Simulation summary

With DFT-r2SCAN, we obtain for a free-standing 3.07 nm thick (111) film of ScAl3 [Pm-3m, #221] (13 atomic planes, ordered array of 3.5 N adatoms per nm² on the upper surface, at 300 K, current flow in the [10-1] direction) (remark: not checked against measurements) a ballistic conductance per width (Fermi level shifted by -0.2 eV) of 14.0 G₀/nm, a ballistic conductance per width (Fermi level shifted by -0.1 eV) of 13.9 G₀/nm, a ballistic conductance per width (Fermi level shifted by +0.1 eV) of 14.0 G₀/nm and a ballistic conductance per width (Fermi level shifted by +0.2 eV) of 13.5 G₀/nm.